Simulation summary

crystal, case, functional, remark, result
C15 HfMo2, r2SCAN-optimized geometry, GGA-PBEsol, -, "resistivity–mean free path product, constant-λ approximation 11.8 ×10⁻¹⁶ Ω m²"
reaction [TiF2(OH)2(H2O)2] + HF ⇌ [TiF3(OH)(H2O)2] + H2O in aqueous solution, -, ωB97M-V/SMD//B3LYP-D4 with 12 explicit outer waters, "not checked against measurements, and ωB97M-V/SMD's mean absolute error on binding constants is 1.8 log units", decimal logarithm of the equilibrium constant K at 25 °C 3.5; Δ_rG° at 25 °C -19.7 kJ/mol